- lanthanum diselenide (P21/c, no. 14), (001) surface plane, 12.6 Å thick layer: hybrid DFT (HSE06) ionization energy 5.23 eV
- PtAuBi6 (C2/m), neutral Au vacancy, 32-atom cell, from the pure elements: optB88-vdW (remark: doubtful: it includes the strain energy of another functional's geometry) formation enthalpy -0.10 eV
- La2Cu3Ga6 (P-62m, no. 189), (10-10) surface plane, 6.6 Å thick layer: DFT (r2SCAN) mean nearest-neighbour distance 2.532 Å, film thickness (nucleus to nucleus) 4.347 Å, shortest interatomic contact 2.315 Å
- Hf2S2SeTe (Pm, no. 6), Nb_Hf center (next to 2 S, 2 Se and 2 Te), substitution level 1/8: r2SCAN+D3(BJ) energy of substitution 2.09 eV